We ran HSE06@PBE on NaSbF4 in R-3m and found that its computed band gap is 5.00 eV.
When InAlPSb in R3m (+1% uniaxial strain along [11-20]) is calculated with MACE-MPA-0+D3(BJ) (machine-learned potential) (remark: without LO-TO splitting), the top optical phonon is 426 cm⁻¹.
When sphalerite-type CdSe is calculated with HSEsol, the computed smallest direct gap is 1.377 eV. When it is measured, the band gap is 1.7 eV (sphalerite, 300 K, direct).
When rock-salt NbC in Fm-3m is calculated with r2SCAN, the bulk modulus is 313 GPa. When it is measured, the bulk modulus is 296 GPa.
When Ge<sub>3</sub>Si in P3m1 is calculated with r2SCAN, the volume is 22.1 Å³ per atom.
We ran r2SCAN on GePb<sub>3</sub>C<sub>3</sub>Sn in Pmm2 (-2.25% [100] uniaxial strain) and found that its computed band gap is 0.00 eV.
When cubic perovskite BaTiO<sub>3</sub> is calculated with LDA, the computed band gap is 1.75 eV. In the lab, it shows a band gap of 3.41 eV (thermal gap from high-temperature equilibrium conductivity (above 600 C), conductivity minimum vs PO2).
When open-framework Si (Si24) (-3% biaxial strain parallel to (100)) is calculated with PBEsol, the energy relative to the unstrained cell is 23.97 meV/atom and the mean in-plane stress, positive in tension is -6.006 GPa.
When MoSn<sub>3</sub>S<sub>8</sub> in R-3m (-2.4% biaxial strain parallel to (11-20)) is calculated with PBE, the lattice constant a is 7.390 Å, the lattice constant c is 17.38 Å, the density is 4.209 g/cm³, the mean distance to the nearest neighbour is 2.503 Å, the shortest distance from Mo to its first shell of neighbours is 2.437 Å and the longest distance from Mo to its first shell of neighbours is 2.449 Å.
We ran LAK on a sheet of HfMoTe<sub>4</sub> (biaxially strained in plane by +0.8%) (remark: doubtful: the cells may differ in a second way, such as a distortion that only some of them made, so their differences needn't come from the stated change) and found that its work function is 5.26 eV.
When WS<sub>2</sub> in P2<sub>1</sub>/c is calculated with r2SCAN (remark: doubtful: it includes the strain energy of another functional's geometry), the energy relative to the P42/mnm structure is -112.3 meV/atom.
When CSi3 in P3m1 (+2.4% uniaxial strain along [0001], other dimensions held) is calculated with PBEsol, the density of states within about 0.2 eV of the Fermi level is 0.262 states/eV per atom, the mean Fermi velocity is 6.085 10⁵ m/s and the uniaxial stress, positive in tension is 6.857 GPa.
We ran PBEsol on LaMg<sub>2</sub>Al<sub>3</sub> in P6/mmm (lattice parameters set to LaPd<sub>2</sub>Al<sub>3</sub> values) and found that its mean distance to the nearest neighbour is 2.723 Å and its mean distance from the Mg site to its 6 nearest neighbours is 2.637 Å.
We ran PET-OMAD-S (machine-learned potential) on In<sub>2</sub>GaTe<sub>2</sub>Se in P3m1 and found that its volume is 26.1 Å³ per atom.
We ran PBEsol on Pb<sub>2</sub>SnTiO<sub>6</sub> in P4/mmm (at 12 GPa) and found that its volume is 12.1 Å³ per atom.
When Ni<sub>5</sub>Cu<sub>3</sub>In<sub>4</sub> in P3m1 (-2% [0001] uniaxial strain) is calculated with PBEsol, the mean transverse strain is 0.498 %.